{"formula": "Y₂In₂Se", "sg": "R3̄m", "xc": "r²SCAN", "width of the hyperbolic range of photon energy [eV]": 0.00, "chroma C*": 12, "lightness L*": 77, "redness a*": -3, "yellowness b*": 11, "least plasma energy over polarisations [eV]": 3.68}
{"formula": "La₂Sc₂O₅", "sg": "Imma", "xc": "r²SCAN", "width of the hyperbolic range of photon energy [eV]": 0.00, "chroma C*": 6, "lightness L*": 47, "redness a*": 4, "yellowness b*": 5, "share of sunlight that a flat surface absorbs [%]": 80}
{"formula": "orthorhombic NiGe", "sg": "Pnma", "xc": "r²SCAN+rVV10", "width of the hyperbolic range of photon energy [eV]": 0.00, "chroma C*": 6, "lightness L*": 79, "redness a*": 0.00, "yellowness b*": 6, "least plasma energy over polarisations [eV]": 4.66}
{"formula": "Y₁₀In₃Bi₃", "sg": "P6̄2m", "xc": "r²SCAN+rVV10", "width of the hyperbolic range of photon energy [eV]": 0.00, "chroma C*": 4, "lightness L*": 74, "redness a*": 1, "yellowness b*": 4, "least plasma energy over polarisations [eV]": 1.16}
{"formula": "BaCdGa₃", "sg": "I4̄m2", "xc": "r²SCAN", "width of the hyperbolic range of photon energy [eV]": 0.00, "chroma C*": 0.0, "lightness L*": 81, "redness a*": 0.00, "yellowness b*": 0.0, "least plasma energy over polarisations [eV]": 4.10}
{"formula": "Sc₄Os₇Ge₆", "sg": "Im3̄m", "xc": "r²SCAN", "width of the hyperbolic range of photon energy [eV]": 0.00, "chroma C*": 4, "lightness L*": 74, "redness a*": 4, "yellowness b*": -2, "least plasma energy over polarisations [eV]": 2.43}
{"formula": "BaSr₈Ca₄", "sg": "I4/m", "xc": "r²SCAN", "width of the hyperbolic range of photon energy [eV]": 0.00, "chroma C*": 11, "lightness L*": 86, "redness a*": 0.00, "yellowness b*": 11, "least plasma energy over polarisations [eV]": 2.13}
{"formula": "Sr5Ir6O18", "sg": "Im-3", "xc": "r²SCAN", "width of the hyperbolic range of photon energy [eV]": 0.00, "chroma C*": 13, "lightness L*": 48, "redness a*": -6, "yellowness b*": -11, "least plasma energy over polarisations [eV]": 0.84}
{"formula": "B2 FeCo", "sg": "Pm3̄m", "xc": "r²SCAN", "width of the hyperbolic range of photon energy [eV]": 0.00, "chroma C*": 2, "lightness L*": 76, "redness a*": 2, "yellowness b*": 1, "least plasma energy over polarisations [eV]": 7.13}
{"formula": "Pu2C3-type La₂C₃", "xc": "r²SCAN", "width of the hyperbolic range of photon energy [eV]": 0.00, "chroma C*": 20, "lightness L*": 68, "redness a*": -8, "yellowness b*": 18.2, "least plasma energy over polarisations [eV]": 1.41}
{"formula": "Zr4TaN4", "sg": "I4/m", "xc": "r²SCAN+rVV10", "width of the hyperbolic range of photon energy [eV]": 0.00, "chroma C*": 5, "lightness L*": 84, "redness a*": -1, "yellowness b*": 5, "least plasma energy over polarisations [eV]": 2.86}
{"formula": "Hf₂TaGe₂", "sg": "P4/mbm", "xc": "r²SCAN", "width of the hyperbolic range of photon energy [eV]": 0.00, "chroma C*": 3, "lightness L*": 73.3, "redness a*": 0.00, "yellowness b*": 3, "least plasma energy over polarisations [eV]": 3.48}
{"formula": "MnCo₂Ga₃", "sg": "P4/mmm", "xc": "r²SCAN", "width of the hyperbolic range of photon energy [eV]": 0.00, "chroma C*": 3, "lightness L*": 74, "redness a*": 0.00, "yellowness b*": 3, "least plasma energy over polarisations [eV]": 3.27}
{"formula": "1T'-TaTe₂", "xc": "r²SCAN", "width of the hyperbolic range of photon energy [eV]": 0.00, "chroma C*": 2, "lightness L*": 69, "redness a*": 1, "yellowness b*": 2, "least plasma energy over polarisations [eV]": 1.46}
{"formula": "CdSbP", "sg": "R3m", "xc": "r²SCAN", "width of the hyperbolic range of photon energy [eV]": 0.00, "chroma C*": 8, "lightness L*": 84, "redness a*": -3, "yellowness b*": 8, "least plasma energy over polarisations [eV]": 6.27}
{"formula": "Zr₅Al₃C", "sg": "P6₃/mcm", "xc": "r²SCAN", "width of the hyperbolic range of photon energy [eV]": 0.00, "chroma C*": 0.0, "lightness L*": 77, "redness a*": 0.00, "yellowness b*": 0.0, "least plasma energy over polarisations [eV]": 2.04}
{"formula": "C40 NbSi₂", "sg": "P6₂22", "xc": "r²SCAN", "width of the hyperbolic range of photon energy [eV]": 0.00, "chroma C*": 3, "lightness L*": 77, "redness a*": -3, "yellowness b*": -1, "least plasma energy over polarisations [eV]": 3.10}
{"formula": "CuV₂Te₄", "sg": "C2/m", "xc": "r²SCAN", "width of the hyperbolic range of photon energy [eV]": 0.00, "chroma C*": 3, "lightness L*": 68, "redness a*": 2, "yellowness b*": -1, "least plasma energy over polarisations [eV]": 2.32}
{"formula": "Nb4NiGe", "sg": "P4/mcc", "xc": "r²SCAN+rVV10", "width of the hyperbolic range of photon energy [eV]": 0.00, "chroma C*": 4, "lightness L*": 81, "redness a*": 0.00, "yellowness b*": 4, "least plasma energy over polarisations [eV]": 2.11}
{"formula": "ScTi₉N₉", "sg": "P1̄", "xc": "r²SCAN", "width of the hyperbolic range of photon energy [eV]": 0.00, "chroma C*": 11, "lightness L*": 83, "redness a*": -1, "yellowness b*": 11, "least plasma energy over polarisations [eV]": 2.80}
{"formula": "Cu₃Si", "sg": "P6₃/mmc", "xc": "r²SCAN", "width of the hyperbolic range of photon energy [eV]": 0.00, "chroma C*": 8, "lightness L*": 76, "redness a*": -7, "yellowness b*": -4, "least plasma energy over polarisations [eV]": 7.21}
{"formula": "La₄Cu₂O", "sg": "I4/mmm", "xc": "r²SCAN", "width of the hyperbolic range of photon energy [eV]": 0.00, "chroma C*": 7, "lightness L*": 79, "redness a*": -3, "yellowness b*": 6, "least plasma energy over polarisations [eV]": 1.55}
{"formula": "Sc₃SbTe₂", "sg": "Immm", "xc": "r²SCAN+rVV10", "width of the hyperbolic range of photon energy [eV]": 0.00, "chroma C*": 5, "lightness L*": 61, "redness a*": 1, "yellowness b*": -5, "least plasma energy over polarisations [eV]": 3.78}
{"formula": "Ti₃VC₄", "sg": "R3̄m", "xc": "r²SCAN", "width of the hyperbolic range of photon energy [eV]": 0.00, "chroma C*": 6, "lightness L*": 74.8, "redness a*": 3, "yellowness b*": -5, "least plasma energy over polarisations [eV]": 3.48}
{"formula": "HfSe₅", "sg": "Cmcm", "xc": "r²SCAN+rVV10", "width of the hyperbolic range of photon energy [eV]": 0.00, "chroma C*": 7, "lightness L*": 74, "redness a*": 0.00, "yellowness b*": 7, "share of sunlight that a flat surface absorbs [%]": 57}
{"formula": "ScCrC₂", "sg": "Pmmn", "xc": "r²SCAN", "width of the hyperbolic range of photon energy [eV]": 0.00, "chroma C*": 8, "lightness L*": 70, "redness a*": 7, "yellowness b*": -3.1, "least plasma energy over polarisations [eV]": 1.91}
{"formula": "HoNiSb2", "sg": "P4/nmm", "xc": "r²SCAN", "width of the hyperbolic range of photon energy [eV]": 0.00, "chroma C*": 12, "lightness L*": 72, "redness a*": 6, "yellowness b*": -10, "least plasma energy over polarisations [eV]": 2.65}
{"formula": "Pd₃B", "sg": "C2/m", "xc": "r²SCAN", "width of the hyperbolic range of photon energy [eV]": 0.00, "chroma C*": 11, "lightness L*": 79, "redness a*": 0.00, "yellowness b*": 11, "least plasma energy over polarisations [eV]": 5.78}
{"formula": "NiAs-type IrSn", "sg": "P63/mmc", "xc": "r²SCAN", "width of the hyperbolic range of photon energy [eV]": 0.00, "chroma C*": 5, "lightness L*": 79, "redness a*": 2, "yellowness b*": 5, "least plasma energy over polarisations [eV]": 5.25}
{"formula": "D019 Mg₃Sn", "xc": "r²SCAN", "width of the hyperbolic range of photon energy [eV]": 0.00, "chroma C*": 2, "lightness L*": 90.1, "redness a*": 1, "yellowness b*": -1, "least plasma energy over polarisations [eV]": 5.82}
{"formula": "Ti₂NbSn", "sg": "Cmcm", "xc": "r²SCAN", "width of the hyperbolic range of photon energy [eV]": 0.00, "chroma C*": 4, "lightness L*": 77, "redness a*": -1, "yellowness b*": 4, "least plasma energy over polarisations [eV]": 2.88}
{"formula": "Pr₂TeS", "sg": "R3m", "xc": "r²SCAN+rVV10", "width of the hyperbolic range of photon energy [eV]": 0.00, "chroma C*": 28, "lightness L*": 66, "redness a*": 18, "yellowness b*": 20.9, "share of sunlight that a flat surface absorbs [%]": 53}